DFT results

1. Fe5Al2 (R-3m): r2SCAN meta-GGA total magnetic moment per atom 1.65 μB/atom
2. Mn3Ni (P-4m2), on the lattice of Mn3Rh: BEEF-vdW total magnetic moment per atom 0.00 μB/atom
3. tetragonal intermetallic Co2Cu (No. 140): HSE06 hybrid DFT total magnetic moment per atom 1.33 μB/atom
4. U2N2Te (I4/mmm), +1.8% shear strain between [100] and [001]: DFT-LDA total magnetic moment per atom 0.79 μB/atom
5. Co3P2O8 (Cmce): MVS total magnetic moment per atom 0.69 μB/atom
6. Ir12Co2Ni (I4/m), +1.6% biaxial strain in the (001) plane, other dimensions held: GGA-PBEsol total magnetic moment per atom 0.25 μB/atom
7. tetragonal Pb2VO4 (lead vanadium oxide) (No. 139): GGA-PBEsol total magnetic moment per atom 0.14 μB/atom
8. Ti2FeIr2CuGa2 (P-4m2), -1% biaxial strain in the (001) plane: GGA-PBEsol total magnetic moment per atom 0.08 μB/atom